Calculated properties

When wurtzite AlN with 8.33% Mg and 8.33% Si on the cation sublattice ((0001) thin film, in-plane biaxial strain -1%, one Al40Mg4Si4N48 quasirandom supercell, homogeneous ferroelectric switching along the path through the planar h-BN-like configuration) is calculated with HSE06 on r2SCAN+rVV10 geometries, the calculated E_g (at the transition state) is 4.62 eV.
When the aqueous cleavage of the Si-O bond of Si(C2H5)(CH3)2-OSiH3 (a cluster model of a silylated oxide or low-k film) by water (3 further explicit waters, in pure water, direct path with no adduct) is calculated with r2SCAN-D4/SMD//B3LYP-D4 (remark: this method missed its lab check), the Gibbs free energy of the reactant complex relative to the separated reactants at 25 °C is 18.8 kJ/mol, the Gibbs energy of the transition state relative to the separated reactants (Si-O forms and Si-O breaks, 25 °C) is 132.7 kJ/mol and the product-complex free energy at 25 °C, referenced to the free reactants is 24.5 kJ/mol.
We ran RPBE on rescaled r2SCAN geometries on an isolated [100] nanowire with a diameter of 2.04 nm, made of Ir in Fm-3m (88 atoms per unit cell, T = 300 K, transport along the wire axis) (remark: not checked against measurements) and found that its ballistic conductance G_b is 37.9 G₀, its ballistic conductance normalised to cross-sectional area is 0.884 ×10¹⁵ S/m², its Sharvin conductance per unit area relative to the bulk value is 0.440 and its fraction of bulk conductivity at the same constant scattering time is 0.169.
We ran HSE06-D3(BJ)//r2SCAN+rVV10 with a CCSD(T) cluster correction on the etch step (*CH2)(*O)2SiF + CH3F(g) → (*CH2)(*O)SiF2 + *OCH3 (CH3F breaking the Si-O back bond; CH2 in place of one of the site's O neighbours) on (101) surface of α-cristobalite SiO2 with a single-silanol density of 4.9 nm⁻² (computational cell spanning 1.63 nm² in the surface plane) (remark: r2SCAN+rVV10 missed its lab check on barriers; a lower path may exist) and found that its activation barrier relative to the adsorbed reactants is 3.65 eV, its E(TS) − E(separated reactants) is 3.25 eV and its E_a (reverse) is 2.37 eV.
When H loss from SiH2I2* to give SiHI2* and H* on the Si-terminated (10-12) facet of TaSi2 already carrying 17.7 Ta adatoms per nm² (1.53 nm² of surface per periodic cell) is calculated with rev-vdW-DF2 (remark: this method missed its lab check on clean surfaces' barriers; the layer has a lower arrangement that the search missed; the surface itself rearranges; only an estimate, as no saddle converged; a reactant or product has no intact minimum), the transition-state energy relative to the gas-phase reactant is -0.83 eV.
When the third transition state in the aqueous cleavage of the Si-Si bond of SiF2-Si on an edge of a ten-atom cage cut from silicon and capped with H, as on a (100) face (a cluster model of silicon) by HF2⁻ with NH4⁺ (3 further explicit waters, etchant at 1 mol/L, its parts already together, associative path; at this point: Si-O forms and H transfer) is calculated with ωB97M-V/SMD//B3LYP-D4, the partial charge on the central Si from IAO population analysis is 1.70 e and the IAO atomic charge on the departing Si atom is -0.27 e.
When polar o-Hf0.5Zr0.5O2 with 3.12% of the cations replaced by Sr and 1.56% of the O sites left vacant as compensation ((111) film, ε_xx = ε_yy = +3%, single SQS cell (Zr16Hf15SrO63)) is calculated with r2SCAN+rVV10, the average anion off-centring along the polar direction, relative to the fluorite sites is 0.239 Å.
When a free-standing (101) slab of tetragonal (P42/nmc) HfO2 with 5 cation layers (indexed to lattice parameters 3.6, 3.6 and 5.2 Å, both faces N-substituted, each with 1 × (2 N for 3 O) per 45 Å² cell) is calculated with r2SCAN+rVV10 (remark: not checked against measurements; the bare film is only metastable; it may have no barrier to the lower form; only metastable), the reaction energy per 3 O replaced by 2 N in the bare film, consuming NH3 and releasing H2O (negative if favorable) is 5.294 eV and the change in ionization potential relative to the bare film (from the bulk VBM, averaged over both surfaces) is -0.50 eV.
When an In atom (bonded to 5 O and 1 H; to 6 O without the defect; 2.03 Å from the defect) at an O vacancy holding one H (charge +1; as H on metal; the missing O was bonded to 2 In and 2 Zn; nearest metals Zn at 1.8 Å, In at 2.2 Å, In at 2.2 Å, Zn at 2.9 Å and Zn at 3.5 Å) in amorphous indium gallium zinc oxide with an atomic ratio of In:Ga:Zn = 5:1:3 is calculated with LAK on r2SCAN geometries (remark: such values missed their lab check, which had only other elements; a learned potential made the glass), the C_Q(¹¹⁵In) is 104 MHz.
When Ti on the Ni site at the Σ3 (111)[1-10] symmetric tilt grain boundary of CsCl-type NiAl (solute coverage 7.04 atoms/nm²) is calculated with LAK + Landauer transport (remark: the same calculation in r2SCAN missed its lab check on pure metals' clean boundaries; the solute changed the boundary's structure; may not be converged), the solute-induced increase in specific grain boundary resistance is 3.17 fΩ m², the Sharvin-corrected specific resistance is 3.89 fΩ m², the mean probability of electron backscattering at the interface is 80.7 % and the specific Landauer conductance (per unit area) is 0.2078 ×10¹⁵ S/m².
When a pair made of Te at a substitutional site and Te at a substitutional site in Si (charge +1, spin 1/2, about C3v symmetry, nucleus: Si with 3 Si at 2.33 to 2.34 Å and 1 Te at 2.57 Å, with the most spin, mean of 3 alike) is calculated with DD-PBE0 on HSE06 geometries (remark: probably depends on the cell's size), the spin density integrated over the atom's Voronoi cell is 0.079 electrons.
We ran DD-PBE0 on HSE06 geometries on a pair made of Li at the Zn position and antisite Zn on the Ga sublattice in InGaZnO4 in P2/m (Ga and Zn ordered in rows, charge +1, spin 3/2, about C1 symmetry, nucleus: O with 1 Ga at 1.91 Å, 1 Li at 1.97 Å and 1 Zn at 2.03 Å, with the most spin) and found that its ¹⁷O A_iso is -16.5 MHz, its ¹⁷O dipolar hyperfine coupling T (A∥ = a_iso + 2T) is -42.1 MHz, its quadrupolar coupling constant χ of oxygen-17 is -13.7 MHz and its spin density integrated over the atom's Voronoi cell is 0.836 electrons.
We ran DFT-HSE06 on Au at the Zr position in monoclinic ZrO2 in P2_1/c (total magnetization (μB): 1 for q = +2, 0 for q = +1, metastable minimum for q = +1) (remark: such energies were too low in their lab check) and found that its vertical emission energy for radiative capture of an electron by the defect in charge state +2 is 3.74 eV.
When a Ga atom (bonded to 4 O; to 5 O without the defect; 3.81 Å from the defect) at an O vacancy (charge 0; the missing O was bonded to 4 Zn; nearest metals Zn at 1.8 Å, Zn at 1.8 Å, Zn at 1.9 Å, Zn at 3.0 Å and Ga at 3.3 Å) in amorphous GaZnO_x (Ga/Zn = 1/1) is calculated with LAK on r2SCAN geometries (remark: such values missed their lab check; a learned potential made the glass), the ⁷¹Ga C_Q is 17.2 MHz.
When Ta48Al12N40 with an amorphous structure (static configuration from a melt quench) is calculated with PBEsol + Kubo-Greenwood (remark: the same calculation in r2SCAN missed its lab check on glasses; a learned potential made the glass), the residual resistivity ρ_0 is 264 μΩ-cm.
We ran transition-state theory on RPBE with r2SCAN+rVV10's prefactor on a single Si adatom on Zn(0001) (remark: the same calculation in r2SCAN+rVV10 missed its lab check on barriers; only a scale, as the barrier is under 3 kT) and found that its jump rate per path along the easiest diffusion direction at 250 °C is 3.6e+11 s⁻¹ and its jump rate per path along the easiest diffusion direction at 400 °C is 6.4e+11 s⁻¹.
When the aqueous cleavage of the Si-O bond of Si(OSiH3)2(OH)-OSiH3 (a cluster model of SiO2) by HF (3 further explicit waters, etchant at 1 mol/L, associative path) is calculated with LC-ωPBE-D3(BJ)/SMD//B3LYP-D4 (remark: this method missed its lab check), the Gibbs free energy of the reactant complex relative to the separated reactants at 25 °C is 21.2 kJ/mol.
We ran DFT-HSE06 on a Ga vacancy near the interface of Al2O3 on As-terminated In0.5Ga0.5As(001) (5.4 Å into the In0.5Ga0.5As from interface 2, the lower As-terminated (001) face of In0.5Ga0.5As against Al2O3, at a site bonded to 4 As) (remark: one site in one model; one charge is only metastable; the defect moves or rebonds away from this site; includes a wider rearrangement of the stack; this method missed its lab check; includes rebonding) and found that its optical (vertical) defect level for charge -2 → -1, referenced to the valence band edge of In0.5Ga0.5As is 0.04 eV, its energy gained by relaxing the defect in charge state -1 from the geometry of charge state -2 is 0.85 eV and its 1D configuration coordinate offset ΔQ, charge states -1/-2 is 34.1 amu^½ Å.
When a Cl atom (bonded to B; accepting an H bond from O; one of 3 alike) of intact adsorbed BCl3 on AlN (10-10) face with all top aluminum sites singly occupied by OH and all top nitrogen sites singly occupied by hydrogen (surface concentration Γ = 1.08 nm⁻²) is calculated with r2SCAN+rVV10 (remark: the surface is metastable, as it has a lower form; a bond of the surface opens), the Cl–B bond length is 1.91 Å, the H-to-acceptor distance in the hydrogen bond received from oxygen is 2.37 Å and the height relative to the topmost heavy atom of the surface before adsorption is 1.6 Å.
We ran B3LYP-D4/C-PCM on the fifth transition state in the aqueous cleavage of the Si-N bond of Si(NH2)2(OH)-NH2 (a cluster model of silicon nitride) by HF with H3PO4 (3 further explicit waters, etchant at 1 mol/L, its parts already together, associative path; at this point: 2 H transfers) and found that its d(Si–N) for the bond to the leaving group is 1.956 Å and its unsigned wavenumber of the imaginary mode is 614 cm^-1.
When an ordered monolayer of the thiol C18H38S (R-SH → RS* + H*, R = octadecyl, H* on a surface anion) on uncoated RuO2(110) substrate (coverage 3.4 molecules nm⁻², 2 per surface cell) is calculated with BEEF-vdW on rev-vdW-DF2 geometries (remark: this kind of calculation missed its lab check; r2SCAN+rVV10's magnetism here may be an artefact; such changes were mostly too negative; without spin, though the layer may be magnetic), the ΔWF upon coating is -0.86 eV.
When a shorted capacitor of wurtzite Al0.67Sc0.33N (0001) between Mo(110) electrodes (8 cation planes thick, ordered alloy with zigzag chains of the rarer cation, bcc Mo strained to fit the film, abrupt single-domain model, with 1/3 N added for each outermost cation at its top interface, polarized away from the top interface, planes counted from the interface that the polarization points away from) is calculated with r2SCAN+rVV10 (remark: not checked against measurements; an electrode reconstructed), the electronic density of states D(E_F) in cation layer 1 is 0.036 per eV per cation, the electronic density of states D(E_F) in cation layer 2 is 0.0040 per eV per cation, the electronic density of states D(E_F) in cation layer 3 is 0.00045 per eV per cation, the electronic density of states D(E_F) in cation layer 4 is 8.6e-05 per eV per cation, the electronic density of states D(E_F) in cation layer 5 is 0.00024 per eV per cation and the electronic density of states D(E_F) in cation layer 6 is 0.0012 per eV per cation.
We ran DFT-HSE06 on a pair made of Be at the Ga position and Fe at the Ga position in GaN (charge 0, spin 3, about C1 symmetry, nucleus: Ga with 4 N at 1.93 to 1.95 Å, 4.5 Å from the atom with the most spin) (remark: a state with opposed spins is lower; not HSE06's ground state; the isotropic part lacks core polarization) and found that its ⁶⁹Ga principal hyperfine coupling constant (smallest in magnitude) is -15.7 MHz, its ⁶⁹Ga principal hyperfine coupling constant (second largest in magnitude) is -16.2 MHz and its ⁶⁹Ga A-tensor eigenvalue of largest magnitude is -16.3 MHz.
We ran HSE06 ΔSCF on r2SCAN+rVV10 geometries on an F atom (in F5W; bonded to W; F-W 1.87 Å) of the adsorbed product of the step WF6 → WF5* + F* on bare GaAs (110) substrate (surface concentration Γ = 0.74 nm⁻²) (remark: its lab check passed, but had no case like this; the product may have lower forms; less sure, as electrons probably drifted into a level that the hole pulls down) and found that its F 1s core-level binding energy (CLBE, from the surface's pre-adsorption vacuum level, aligned to one measured peak) is 689.50 eV.
We ran HSE06 (partly with r2SCAN force constants) + T-matrix and Boltzmann transport on Mn at the Si position in 4H-SiC (1×10²⁰ defects per cm³ on Si k sites of the 4H polytype, -1 charge state, 4 unpaired electrons each, excluding scattering by free carriers) (remark: the same calculation in r2SCAN missed its lab check on dopants that give free carriers; the defect's scattering is probably a little low; leaves out scattering by the defect's spin or reorientation; rough, as its electronic state depends on the k-points) and found that its mean defect scattering rate of 2 THz phonons is 0.76 ns⁻¹, its mean defect scattering rate of 3 THz phonons is 4.9 ns⁻¹, its mean defect scattering rate of 4 THz phonons is 30 ns⁻¹, its mean defect scattering rate of 6 THz phonons is 260 ns⁻¹, its mean defect scattering rate of 8 THz phonons is 140 ns⁻¹ and its mean defect scattering rate of 12 THz phonons is 100 ns⁻¹.
We ran harmonic transition-state theory on rev-vdW-DF2 on the reaction Mo(C6H6)2* → Mo(C6H6)* + C6H6* on Mo(321) precovered with 10.8 NH per nm² (1.67 nm² cell) (remark: this method missed its lab check on clean surfaces' barriers; a lower path may have been missed; may be too fast, as any rise to the separated fragments isn't counted) and found that its log10(s_r) at 300 °C, with s_r the reactive sticking coefficient without blocking by the layer is -9.1.
We ran ωB97M-V/SMD//B3LYP-D4 with 12 explicit outer waters on the aqueous equilibrium [TiO(OH)4]²⁻ + C2H5NO2 ⇌ [TiO(C2H3NO2)(OH)2]²⁻ + 2 H2O (ligand, in any protonation state: acetohydroxamate) (remark: not checked against measurements, and ωB97M-V/SMD's mean absolute error on binding constants is 2.5 log units) and found that its log K_eq at 25 °C is 6.5 and its ΔG° of reaction at 25 °C is -37.2 kJ/mol.
When In_6 cluster on bare TaN(100) with a distorted cubic structure of the substrate (lowest-energy structure found, unreacted with the surface) is calculated with DFT-PBEsol (remark: the same calculation in r2SCAN+rVV10 missed its lab check; a soft, vacancy-free slab, unlike the real crystal), the binding energy per atom relative to isolated adatoms (positive = bound) is 0.34 eV, the binding energy of one atom to the rest of the adsorbed cluster, relative to an isolated adatom (positive if bound) is 0.54 eV, the mean adsorption energy per atom relative to free atoms (positive = exothermic) is 2.77 eV, the energy to split into supported clusters of 4 and 2 atoms is 0.40 eV and the energy to split into supported clusters of 3 and 3 atoms is 0.49 eV.
We ran DFT-PBEsol on Ta diffusion along the fcc Rh Σ3[1-10](112) STGB (remark: the same calculation in r2SCAN missed its lab check) and found that its [1-10] diffusion activation energy, migration plus any defect formation is 2.85 eV, its [11-1] diffusion activation energy, migration plus any defect formation is 2.98 eV, its activation energy difference relative to bulk diffusion, along the easiest direction is -1.20 eV and its ΔQ + E_seg for the direction of lowest activation energy, with ΔQ = Q_gb − Q_bulk is -1.31 eV.
We ran rev-vdW-DF2 on CH3CH2I on C2H5-precovered Ru(0001) (4.9 C2H5/nm²) (1.02 nm² of surface per periodic cell) (remark: the layer has a lower arrangement that the search missed; the search may have missed a lower arrangement of the layer) and found that its total net Bader charge summed over the adsorbate atoms is 0.01 e, its Δφ on adsorption is -0.34 eV and its upper end of the adsorbate's harmonic vibrational spectrum is 3078 cm^-1.
When N on Si's site near the interface of pseudomorphic Si0.75Ge0.25 on Si(001) (3.7 Å deep on the Si side of interface 1, 4 Si bonds at the site) is calculated with DFT-HSE06 (remark: one site in one model; this method missed its lab check), the (+1/0) charge transition level above the VBM of Si0.75Ge0.25 is 0.17 eV, the E_c − E(+1/0), Si0.75Ge0.25 is 0.74 eV, the E(+1/0) − E_V, with E_V of Si is 0.43 eV, the distance of the (+1/0) trap level below E_C of Si is 0.69 eV, the (0/-1) charge transition level above the VBM of Si0.75Ge0.25 is 0.62 eV and the E_c − E(0/-1), Si0.75Ge0.25 is 0.29 eV.
We ran HSE06 (relaxed in HSE06) on chlorine substituting for oxygen in amorphous indium zinc oxide with In:Zn = 1:1 (remark: a learned potential made the glass; not checked against measurements; the sites that gave a value needn't be typical; some of the neutral vacancies are shallow in r2SCAN, and may ionise in a larger cell) and found that its standard deviation over sites of the Fermi level, counted upwards from the conduction band minimum, at which the ion takes two electrons and parts into a neutral O vacancy and a distant ion (charge +1) is 0.19 eV.